{"compound": "La2MgIn2", "space_group": "C2/m", "method": "r2SCAN", "stiffness coefficient c44 [GPa]": 39.4, "stiffness coefficient c55 [GPa]": 22.7, "stiffness coefficient c66 [GPa]": 33.1, "stiffness coefficient c15 [GPa]": 3.3, "stiffness coefficient c25 [GPa]": -1.4, "stiffness coefficient c35 [GPa]": 2.0}
{"compound": "double perovskite Y2NiMnO6", "method": "r2SCAN+U", "stiffness coefficient c11 [GPa]": 297, "stiffness coefficient c12 [GPa]": 151, "stiffness coefficient c13 [GPa]": 124, "stiffness coefficient c22 [GPa]": 303, "stiffness coefficient c23 [GPa]": 138, "stiffness coefficient c33 [GPa]": 316}
{"compound": "PdGaAl", "space_group": "F-43m", "method": "r2SCAN", "stiffness coefficient c11 [GPa]": 147, "stiffness coefficient c12 [GPa]": 105, "stiffness coefficient c44 [GPa]": 34.0}
{"compound": "Y3Cu4Ge2Si2", "space_group": "Immm", "method": "r2SCAN", "stiffness coefficient c44 [GPa]": 66.8, "stiffness coefficient c55 [GPa]": 77.3, "stiffness coefficient c66 [GPa]": 91.4}
{"compound": "Mn2Co3Zn3", "space_group": "Pmmm", "method": "r2SCAN", "stiffness coefficient c11 [GPa]": 172, "stiffness coefficient c12 [GPa]": 138, "stiffness coefficient c13 [GPa]": 130, "stiffness coefficient c22 [GPa]": 202, "stiffness coefficient c23 [GPa]": 88.3, "stiffness coefficient c33 [GPa]": 195}
{"compound": "MgPd5Cu2", "space_group": "I4/mmm", "method": "r2SCAN", "stiffness coefficient c11 [GPa]": 218, "stiffness coefficient c12 [GPa]": 106, "stiffness coefficient c13 [GPa]": 152, "stiffness coefficient c33 [GPa]": 177, "stiffness coefficient c44 [GPa]": 89.5, "stiffness coefficient c66 [GPa]": 48.0}
{"compound": "ZrNb3C4", "space_group": "R-3m", "method": "r2SCAN", "stiffness coefficient c11 [GPa]": 552, "stiffness coefficient c12 [GPa]": 146, "stiffness coefficient c13 [GPa]": 173, "stiffness coefficient c33 [GPa]": 534, "stiffness coefficient c44 [GPa]": 228, "stiffness coefficient c14 [GPa]": -34.2}
{"compound": "LaMnAlGe2", "space_group": "I-4m2", "method": "r2SCAN", "stiffness coefficient c11 [GPa]": 158, "stiffness coefficient c12 [GPa]": 42.9, "stiffness coefficient c13 [GPa]": 44.8, "stiffness coefficient c33 [GPa]": 128, "stiffness coefficient c44 [GPa]": 48.5, "stiffness coefficient c66 [GPa]": 68.1}